We ran r2SCAN+rVV10 on C$_{2}$H$_{6}$O$_{6}$Sr (P2$_{1}$2$_{1}$2$_{1}$) and found that its H 1s orbital occupancy per atom is 0.5, its occupied H 1s band center relative to the valence band maximum is -5.68 eV, its C 2p orbital occupancy per atom is 1.9, its occupied C 2p band center relative to the valence band maximum is -5.32 eV, its O 2p orbital occupancy per atom is 4.9 and its occupied O 2p band center relative to the valence band maximum is -2.71 eV.

We ran r2SCAN+rVV10 on Y7FeI12 (R-3) and found that its C$_{15}$ is -0.5 GPa.

We ran r2SCAN meta-GGA on BaNi$_{3}$Ge$_{2}$ (C2/m) and found that its optical absorption per unit volume of a small spherical particle in water between 400 and 700 nm is 25 μm²/μm³ and its optical absorption per unit volume of a small spherical particle in water between 700 and 1350 nm is 6.4 μm²/μm³.

When MgAg2Al (Fm-3m) is calculated with r2SCAN meta-GGA, the density of states at the Fermi level is 0.20 per eV per atom.

We ran r2SCAN meta-GGA on Nb$_{4}$Pt$_{5}$Ge$_{5}$ (I$\bar{4}$) and found that its theoretical direct gap E$_{g}$^dir is 1.22 eV and its theoretical E$_{g}$ (with SOC) is 0.98 eV.

When C$_{15}$H$_{18}$O$_{2}$ (P$\bar{1}$) is calculated with r2SCAN+rVV10, the ΔE$_{f}$ is -0.17 eV atom⁻¹.

We ran HSE06 hybrid DFT on KYPdCl$_{6}$ (P312) and found that its theoretical bandgap energy is 2.75 eV.

We ran r2SCAN+rVV10 on Ca$_{3}$Br$_{5}$Cl (Cmmm) and found that its Br 4p orbital occupancy per atom is 5.8, its occupied Br 4p band center relative to the valence band maximum is -1.33 eV, its Cl 3p orbital occupancy per atom is 5.8 and its occupied Cl 3p band center relative to the valence band maximum is -2.07 eV.

When Ti3TaC2N2 (R-3m) is calculated with r2SCAN meta-GGA, the mean Bader effective charge Q$_{B}$ of Ti is 1.84 e, the mean Bader effective charge Q$_{B}$ of Ta is 2.00 e, the mean Bader effective charge Q$_{B}$ of C is -1.95 e and the mean Bader effective charge Q$_{B}$ of N is -1.81 e.

We ran r2SCAN meta-GGA on Cu$_{4}$S$_{2}$Cl$_{5}$ (P$\bar{1}$) and found that its C$_{45}$ is 5.3 GPa, its C$_{46}$ is 3.0 GPa and its C$_{56}$ is 3.4 GPa.

We ran HSE06 hybrid DFT on CsMgAsCl$_{6}$ (P312) and found that its theoretical bandgap energy is 4.53 eV.

We ran r2SCAN meta-GGA on TiNbFe$_{2}$ (P4/mmm) and found that its absorptive part of the interband relative permittivity at 3 eV is 22 and its absorptive part of the interband relative permittivity at 5 eV is 12.

We ran r2SCAN meta-GGA on Hf2PdAl8 (P4/mmm) and found that its density of states at the Fermi level is 0.36 per eV per atom.

When Sr$_{2}$Ni$_{3}$Zn$_{2}$ (C2/m) is calculated with r2SCAN meta-GGA, the smallest nickel–nickel separation d$_{min}$ is 2.27 angstrom, the shortest Ni–Zn bond length is 2.44 angstrom and the shortest Sr–Zn bond length is 3.10 angstrom.

When TlCeAgS3 (Cmcm) is calculated with r2SCAN + spin-orbit coupling, the SOC-induced valence-band spin splitting is 0.00 meV, the valence-band spin-splitting coefficient α is 0.00 eV Å, the spin-orbit-induced spin splitting in the conduction band is 0.00 meV and the spin-splitting coefficient α$_{CB}$ is 0.00 eV Å.

We ran r2SCAN meta-GGA on BaRhAsO$_{6}$ (P312) and found that its valence-band separation E$_{v1}$ − E$_{v2}$ within the VBM spin channel is 0.30 eV.

We ran r2SCAN+rVV10 on CsLaSeS (R3m) and found that its conduction-band density-of-states effective mass is 1.4 m0, its 300 K effective density of conduction-band states N$_{C}$ is 4.1e+19 cm⁻³, its spacing of the two lowest CBs is 1.24 eV, its hole effective mass is 1.4 m0, its m*$_{DOS}$,h is 2.6 m0 and its effective density of states in the valence band at 300 K is 1e+20 cm⁻³.

When Cs$_{3}$RbRu$_{2}$O$_{8}$ (P$\bar{3}$m1) is calculated with r2SCAN shifted to the HSE06 gap, the long-wavelength limit of the optical refractive index n$_{∞}$ is 1.84, the electronic part of the relative permittivity (ε$_{el}$) is 3.38, the refractive index at 589 nm is 1.90, the birefringence Δn at long wavelengths is 0.056, the optical anisotropy Δn (589 nm) is 0.059 and the direct-transition absorption onset at α = 1 × 10⁴ cm⁻¹ is 2.69 eV.

When Y$_{4}$B$_{3}$C$_{4}$ (P$\bar{1}$) is calculated with r2SCAN meta-GGA, the shear modulus G is 51.6 GPa, the E-modulus is 133 GPa, the negative ratio of transverse to axial strain is 0.29, the density ρ is 4.73 g/cm³, the B is 101 GPa and the elastic anisotropy (universal index) is 4.6.

When La$_{2}$AuGaTe$_{5}$ (Cmc2$_{1}$) is calculated with r2SCAN+rVV10, the m*$_{h}$,b is 0.34 m0, the a-axis hole effective mass is 1.0 m0 and the m$_{h}$* (∥ c) is 1.7 m0.

We ran r2SCAN meta-GGA on Ca2MnSi2 (C2/m) and found that its atomic volume is 21.6 Å^3/atom.

When CaMg30HfO32 (P4/mmm) is calculated with r2SCAN meta-GGA, the absolute value of the spin moment μ$_{S}$ at the Hf site (SOC included) is 0.43 Bohr magnetons.

When BaEr$_{2}$Te$_{4}$ (Pnma) is calculated with r2SCAN+rVV10, the occupied Te 5p band center relative to the valence band maximum is -2.06 eV.

We ran r2SCAN meta-GGA on TiRuRhIn (F$\bar{4}$3m) and found that its bulk modulus K is 207 GPa.

When Cs$_{2}$V$_{3}$O$_{8}$ (P4bm) is calculated with HSE06 hybrid DFT, the theoretical bandgap energy is 3.08 eV.

When Rh$_{2}$TiIn (I4/mmm) is calculated with r2SCAN meta-GGA, the principal component of the electric field gradient at the rhodium site is 1.53 ×10²¹ V/m², the electric field gradient asymmetry η at the rhodium nucleus is 0.00, the principal component of the electric field gradient at the titanium site is -0.45 ×10²¹ V/m², the electric field gradient asymmetry η at the titanium nucleus is 0.00, the magnitude of C$_{Q}$(Ti) is 2.66 MHz and the maximum titanium nuclear quadrupole resonance (NQR) frequency is 0.570 MHz.

When antimony-121 Mössbauer spectra of Cs$_{2}$K$_{3}$CuSb$_{2}$ (R$\bar{3}$m) is calculated with r2SCAN+rVV10, the Sb IS vs. InSb is 1.19 mm/s, the eQV_zz(Sb) is -1.04 mm/s, the principal component of the electric field gradient at the antimony site is 2.36 ×10²¹ V/m² and the electric field gradient asymmetry η at the antimony nucleus is 0.00.

When RbK2GdF6 (C2/m) is calculated with r2SCAN meta-GGA, the magnitude of C$_{Q}$(K) is 2.50 MHz, the maximum potassium nuclear quadrupole resonance (NQR) frequency is 1.40 MHz, the principal component of the electric field gradient at the gadolinium site is -4.30 ×10²¹ V/m², the electric field gradient asymmetry η at the gadolinium nucleus is 0.66, the magnitude of C$_{Q}$(Gd) is 132 MHz and the maximum gadolinium nuclear quadrupole resonance (NQR) frequency is 70.6 MHz.

We ran r2SCAN meta-GGA on CrCm2O6 (C2/c) and found that its b-axis electron effective mass is 2.7 m0 and its conduction-band effective mass along c is 6.2 m0.

When Ba$_{7}$InSb$_{2}$O$_{2}$ (I4/mmm) is calculated with r2SCAN+rVV10, the orbital-resolved DOS at E$_{F}$ for Ba 5d (eV⁻¹ per Ba atom) is 0.10, the orbital-resolved DOS at E$_{F}$ for In 5s (eV⁻¹ per In atom) is 0.004, the orbital-resolved DOS at E$_{F}$ for In 5p (eV⁻¹ per In atom) is 0.54, the orbital-resolved DOS at E$_{F}$ for Sb 5s (eV⁻¹ per Sb atom) is 0.002, the orbital-resolved DOS at E$_{F}$ for Sb 5p (eV⁻¹ per Sb atom) is 0.028 and the orbital-resolved DOS at E$_{F}$ for O 2p (eV⁻¹ per O atom) is 0.001.

We ran r2SCAN meta-GGA on MgRuBi (P4/nmm) and found that its reflectance trough wavelength is 430 nm and its reflectance at the dip is 36 %.

We ran r2SCAN meta-GGA on Cu$_{2}$InSn (Pmm2) and found that its hyperbolic window width is 0.00 eV and its avg. Im ε$_{inter}$ for λ from 800 to 2500 nm is 57.